First-principles data

Within r2SCAN+rVV10, rhombohedral IrTe2Br [No. 160] is found to have an electron effective mass in the ab plane of 1.2 m_e and a conduction-band effective mass along c of 0.34 m_e.